Simulation summary

r2SCAN predicts that trigonal Ba₃ScCa₂O₉ (P3̄m1, No. 164) has a formation energy of -2.35 eV/atom. PBEsol gives tetragonal Ta₄O₅ (I4/m, No. 87) a formation energy of -1.83 eV/atom. MACE-MPA-0 (machine-learned potential) predicts that tetragonal Mn₂RuGaN (P4/mmm, No. 123) has a formation energy of -0.25 eV/atom. HSE06+D3(BJ) gives trigonal Ta₂SnS₂Se₄ (P3m1, No. 156) (remark: doubtful: it includes the strain energy of another functional's geometry) a formation energy of -0.67 eV/atom. AM05 gives hexagonal ZrPtIn (P6̄2m, No. 189) (remark: doubtful: it includes the strain energy of another functional's geometry) a formation energy of -0.79 eV/atom. LDA gives trigonal Ti₃Ru₄Ni₂Al₃ (P3m1, No. 156) (remark: doubtful: it includes the strain energy of another functional's geometry) a formation energy of -0.71 eV/atom. r2SCAN-L gives Sc2TeSe (P4/mmm) a formation energy of -1.38 eV/atom. WC gives tetragonal Ta₅AgIn₄ (P4/mmm, No. 123) (remark: doubtful: it includes the strain energy of another functional's geometry) a formation energy of 0.20 eV/atom. MS2 predicts that MgCdTeSe (P4/mmm) (remark: doubtful: it includes the strain energy of another functional's geometry) has a formation energy of -0.68 eV/atom. PBEsol+SOC predicts that rhombohedral Ta₂PtAl₃ (R3̄m, No. 166) has a formation energy of -0.59 eV/atom. HSE06+D3(BJ) predicts that Hf3TeS5 (P31m) (remark: doubtful: it includes the strain energy of another functional's geometry) has a formation energy of -1.69 eV/atom. PBEsol predicts that orthorhombic CuCo₅ (Cmmm, No. 65) has a formation energy of 0.08 eV/atom. WC predicts that cubic Mg₂Y₆N (Fm3̄m, No. 225) (remark: doubtful: it includes the strain energy of another functional's geometry) has a formation energy of -0.42 eV/atom. PBEsol gives triclinic Mn₃As₂O₈ (P1̄, No. 2) (remark: not the ground state) a formation energy of -1.32 eV/atom. As measured, Mn3As2O8 (phase not stated) has a formation enthalpy of -2366.3 kJ/mol (single crystal, 298.15 K). r2SCAN+rVV10 gives tetragonal FeIr₄Al₃ (P4/mmm, No. 123) a formation energy of -0.80 eV/atom. r2SCAN gives tetragonal Pt₃AuGa₄ (P4/mmm, No. 123) a formation energy of -0.37 eV/atom. MACE-MPA-0+D3(BJ) (machine-learned potential) predicts that triclinic SrAg₂SiS₃Se (P1, No. 1) has a formation energy of -0.91 eV/atom. HSE06 gives Zn4Te2SSe (Cm) (remark: doubtful: it includes the strain energy of another functional's geometry) a formation energy of -0.70 eV/atom. LAK gives Sn3Sb6Te11Se (Cm) (remark: doubtful: it includes the strain energy of another functional's geometry) a formation energy of -0.06 eV/atom. PBEsol predicts that trigonal Ru₃RhCo₆ (P3m1, No. 156) (remark: doubtful) has a formation energy of 0.11 eV/atom. r2SCAN+SOC predicts that La4Ag5Au (Amm2) has a formation energy of -0.38 eV/atom. r2SCAN gives cubic Mn₃Ga (Pm3̄m, No. 221) a formation energy of -0.10 eV/atom. TM predicts that tetragonal TiAg₅ (P4/mmm, No. 123) (remark: doubtful: it includes the strain energy of another functional's geometry) has a formation energy of 0.04 eV/atom. MACE-MPA-0 (machine-learned potential) gives triclinic Sc₃AuO₆ (P1̄, No. 2) a formation energy of -2.78 eV/atom.